[HSE06 on r2SCAN geometries] glassy InGaZnO₄, Zn atom (bonded to 4 O; 2.45 Å from the defect) at interstitial H (charge +1; as a hydroxyl; nearest metals Zn at 2.5 Å, Zn at 2.5 Å, In at 2.6 Å, Zn at 2.7 Å and Ga at 3.1 Å) (remark: such values missed their lab check; a learned potential made the glass; includes a lasting rearrangement of the glass; the sign means little, as η is near 1): quadrupole coupling C_Q of ⁶⁷Zn = 30.2 MHz